- hexagonal Ir$_3$LaSi$_2$ (space group P6/mmm), under 2.5 GPa pressure: r²SCAN lattice constant a 5.609 Å, c lattice constant 3.655 Å, volumetric mass density 12.87 g/cm3, nearest-neighbor distance averaged over all atoms 2.575 Å, minimum first-shell distance around Si 2.442 Å, longest Si–neighbour distance in the first coordination sphere 2.442 Å
- monoclinic Cd$_2$Ni$_4$Si$_7$ (space group C2/m): GGA-PBE lattice constant a 13.05 Å, lattice constant b 3.836 Å, c lattice constant 8.203 Å, β (conventional cell) 110.9 °
- NaZnCO3F (space group P-6m2), at 6 GPa: r²SCAN lattice constant a 4.776 Å, c lattice constant 3.734 Å, volumetric mass density 3.768 g/cm3, nearest-neighbor distance averaged over all atoms 1.604 Å, minimum first-shell distance around O 1.279 Å, longest O–neighbour distance in the first coordination sphere 1.279 Å
- rhombohedral AlZnScO$_4$ (space group R3m): LDA lattice constant a 3.189 Å, c lattice constant 25.04 Å, volumetric mass density 4.549 g/cm3, nearest-neighbor distance averaged over all atoms 1.908 Å, minimum first-shell distance around Zn 1.925 Å, longest Zn–neighbour distance in the first coordination sphere 1.958 Å
- monoclinic VMnAs$_2$Br$_2$ (space group Pm): GGA-PBEsol lattice constant a 5.763 Å, lattice constant b 3.445 Å, c lattice constant 6.080 Å, volumetric mass density 5.717 g/cm3, nearest-neighbor distance averaged over all atoms 2.438 Å, β (conventional cell) 90.40 °
- cubic Al$_2$CoRu (space group Fm$\bar{3}$m), uniaxial [111] strain of -2.4%: GGA-PBE lattice constant a 5.845 Å, volumetric mass density 7.121 g/cm3, nearest-neighbor distance averaged over all atoms 2.475 Å, minimum first-shell distance around Ru 2.492 Å, longest Ru–neighbour distance in the first coordination sphere 2.544 Å, average lateral strain 0.563 %
- orthorhombic ordered W$_{0.25}$Mo$_{0.75}$Se$_2$ (space group Pmm2): PBE+D3(BJ) lattice constant a 3.276 Å, lattice constant b 12.72 Å, c lattice constant 5.675 Å, volumetric mass density 7.745 g/cm3, nearest-neighbor distance averaged over all atoms 2.527 Å, minimum first-shell distance around W 2.527 Å
- InSbSe3 (space group R3m): GGA-PBEsol lattice constant a 4.035 Å, c lattice constant 25.81 Å, volumetric mass density 6.482 g/cm3, nearest-neighbor distance averaged over all atoms 2.772 Å, minimum first-shell distance around Se 2.727 Å, longest Se–neighbour distance in the first coordination sphere 3.044 Å [lab value: InSbSe3 (α, orthorhombic): density = 6.07 g/cm³]
- In2GaAs3 (space group I-4m2), +1.2% biaxial strain in the (001) plane: GGA-PBEsol lattice constant a 4.254 Å, c lattice constant 17.65 Å, volumetric mass density 5.448 g/cm3, nearest-neighbor distance averaged over all atoms 2.566 Å, minimum first-shell distance around Ga 2.505 Å, longest Ga–neighbour distance in the first coordination sphere 2.505 Å
- hexagonal zinc germanium dinitride (space group P$\bar{6}$m2), under 12 GPa pressure: PBE+D3(BJ) lattice constant a 3.191 Å, c lattice constant 5.193 Å, volumetric mass density 6.020 g/cm3, nearest-neighbor distance averaged over all atoms 1.842 Å, minimum first-shell distance around Zn 1.842 Å, longest Zn–neighbour distance in the first coordination sphere 1.842 Å
- HFeSe2 (space group Pnnm), -1% biaxial strain in the (001) plane: GGA-PBE lattice constant a 5.226 Å, lattice constant b 5.848 Å, c lattice constant 3.693 Å, volumetric mass density 6.320 g/cm3, nearest-neighbor distance averaged over all atoms 1.882 Å, minimum first-shell distance around Fe 2.402 Å
- Ca2Mg2OF6 (space group Pmmn), -1% biaxial strain in the (001) plane: GGA-PBEsol lattice constant a 6.949 Å, lattice constant b 7.366 Å, c lattice constant 5.233 Å, volumetric mass density 3.208 g/cm3, nearest-neighbor distance averaged over all atoms 2.072 Å, minimum first-shell distance around O 1.988 Å
- B1 indium monophosphide: GGA-PBEsol lattice constant a 5.452 Å, volumetric mass density 5.975 g/cm3, nearest-neighbor distance averaged over all atoms 2.726 Å [lab value: InP (F-43m): density = 4.79 g/cm³ (300 K)]
- cubic double perovskite WCaSr$_2$O$_6$: GGA-PBEsol lattice constant a 8.219 Å, volumetric mass density 5.924 g/cm3, nearest-neighbor distance averaged over all atoms 2.138 Å, minimum first-shell distance around Sr 2.910 Å, longest Sr–neighbour distance in the first coordination sphere 2.910 Å
- monoclinic GaAlO3 (space group C2/m), -3% biaxial strain in the (001) plane: GGA-PBEsol lattice constant a 11.74 Å, lattice constant b 2.910 Å, c lattice constant 5.842 Å, volumetric mass density 4.954 g/cm3, nearest-neighbor distance averaged over all atoms 1.797 Å, minimum first-shell distance around O 1.752 Å
- 2H-tantalum disulphide (space group P6$_3$/mmc): PBE+D3(BJ) lattice constant a 3.301 Å, c lattice constant 12.02 Å, volumetric mass density 7.173 g/cm3, nearest-neighbor distance averaged over all atoms 2.468 Å [lab value: a = 3.314 Å (hexagonal), density = 6.86 g/cm³ (hexagonal)]
- monoclinic ordered PtNi$_3$Ge$_{0.5}$Si$_{3.5}$ (space group Pm), -2% equibiaxial strain in (001): GGA-PBE lattice constant a 5.213 Å, lattice constant b 3.364 Å, c lattice constant 11.84 Å, volumetric mass density 8.093 g/cm3, nearest-neighbor distance averaged over all atoms 2.318 Å, minimum first-shell distance around Ge 2.384 Å
- monoclinic BaNCTeCl (space group P2$_1$/m), +1.2% equibiaxial strain in (100): GGA-PBE lattice constant a 6.003 Å, lattice constant b 4.713 Å, c lattice constant 10.38 Å, volumetric mass density 3.749 g/cm3, nearest-neighbor distance averaged over all atoms 2.091 Å, minimum first-shell distance around C 1.184 Å
- tetragonal GeSb$_2$S$_4$ (space group I$\bar{4}$m2): GGA-PBE lattice constant a 5.496 Å, c lattice constant 10.89 Å, volumetric mass density 4.486 g/cm3, nearest-neighbor distance averaged over all atoms 2.722 Å
- tetragonal Fe$_2$CuSr$_3$O$_6$ (space group P4/mmm): GGA-PBEsol lattice constant a 3.874 Å, c lattice constant 10.29 Å, volumetric mass density 5.740 g/cm3, nearest-neighbor distance averaged over all atoms 2.093 Å
- tetragonal WSnO$_5$ (space group I4mm), under 20 GPa pressure: GGA-PBEsol lattice constant a 5.261 Å, c lattice constant 7.417 Å, volumetric mass density 6.189 g/cm3, nearest-neighbor distance averaged over all atoms 1.811 Å, minimum first-shell distance around Sn 1.931 Å, longest Sn–neighbour distance in the first coordination sphere 1.955 Å
- Ge2SSe (space group R-3m), at 1 GPa: GGA-PBEsol lattice constant a 3.838 Å, c lattice constant 18.77 Å, volumetric mass density 5.332 g/cm3, nearest-neighbor distance averaged over all atoms 2.693 Å, minimum first-shell distance around Se 2.753 Å, longest Se–neighbour distance in the first coordination sphere 2.753 Å
- monoclinic AlBN$_2$ (space group Pm), -1.2% equibiaxial strain in (001): rev-vdW-DF2 lattice constant a 3.098 Å, lattice constant b 2.761 Å, c lattice constant 4.459 Å, volumetric mass density 2.919 g/cm3, nearest-neighbor distance averaged over all atoms 1.531 Å, minimum first-shell distance around B 1.375 Å
- tetragonal ordered Cd$_{0.5}$Zn$_{0.5}$S (space group P$\bar{4}$m2), -0.5% equibiaxial strain in (110): GGA-PBE lattice constant a 4.003 Å, c lattice constant 5.717 Å, volumetric mass density 4.386 g/cm3, nearest-neighbor distance averaged over all atoms 2.420 Å, minimum first-shell distance around Zn 2.377 Å, longest Zn–neighbour distance in the first coordination sphere 2.377 Å